- hexagonal AuAgSr₂P₂ (P6̄m2, hexagonal): r2SCAN meta-GGA states at the Fermi level 0.011 per eV per atom